Simulation summary

1. rock-salt NbC [Fm-3m], (001) surface, 11.2 Å film: DFT-PBEsol calculated E_gap 0.0 eV; vs lab value: bulk NbC (NaCl type, Fm-3m): band gap 0 eV (a metal, no gap)
2. O4TaV [I-4m2]: AM05 magnetic moment per atom 0.3 μB/atom
3. (010)-oriented CNNbW surface [Cm], film thickness 8.7 Å: r²SCAN+SOC near-Fermi-level density of states (DOS, window half-width ≈ 0.2 eV) 0.476 states/eV per atom
4. rock-salt PbTe [Fm-3m], (001) surface, 9.7 Å film: DFT (r2SCAN) electron affinity (EA) 3.6 eV; vs lab value: PbTe (cubic, Fm-3m): electron affinity 4.6 eV (298 K)
5. (11-20)-oriented B2NP surface [R3m], film thickness 4.4 Å: PET-OMAD-S (machine-learned potential) surface energy 1.1 J/m^2
6. AlGaMgO4 [R3m], (11-20) surface, 6.3 Å film: DFT (LDA) (remark: doubtful: it includes the strain energy of another functional's geometry) surface energy 1.4 J/m^2
7. PdPtS2Se2 [P2_1/c], neutral antisite Se on the Pd sublattice, 24-atom cell, chemical potentials of the pure elements: PET-OMat-S (machine-learned potential) (remark: doubtful: it includes the strain energy of another functional's geometry) energy of formation 1.8 eV
8. AlFeNiRu [F-43m], Ir-on-Ru substitution, site fraction 1/8: DFT-PBE (remark: doubtful: the average over energy may be far from the value at the Fermi level itself, and can even change the other way) DOS spin polarization near E_F -45.71 %
9. Ca5Sr [C2/m], La-on-Sr substitution, site fraction 1/6: DFT-PBE lattice parameter along the a axis 6.841 angstrom, unit-cell parameter b 11.88 angstrom, c-axis lattice parameter 6.833 angstrom, mean dopant–neighbour distance over the 12 closest atoms 3.898 angstrom, volumetric strain based on volume per atom -0.999 %
10. (110)-oriented L21 Co2CrSi surface, film thickness 3.9 Å: MACE-MPA-0 (machine-learned potential) surface energy 1.9 J/m^2
11. (11-20)-oriented ordered Mg0.5Zn0.5O surface [R-3m], film thickness 7.5 Å: DFT-PBEsol electron affinity (EA) 3.8 eV
12. (11-20)-oriented GeSSnTe surface [R3m], film thickness 8.3 Å: DFT-PBE calculated E_gap 0.9 eV
13. CGe5Si4Sn2 [P1]: DFT (r2SCAN) near-Fermi-level density of states (DOS, window half-width ≈ 0.4 eV) 0.110 states/eV per atom
14. ZrBr4 [P2/c]: rev-vdW-DF2 cell volume per atom 32 Å³/atom
15. zinc-blende cadmium(II) telluride [F-43m], neutral Te vacancy, 32-atom supercell, Cd-rich conditions: r²SCAN+D3(BJ) (remark: doubtful: it includes the strain energy of another functional's geometry) energy of formation 2.1 eV
16. zinc(II) chloride [P4_2/nmc], 2D form, N = 3 layers: HSE06@PBE electron affinity (EA) 3.3 eV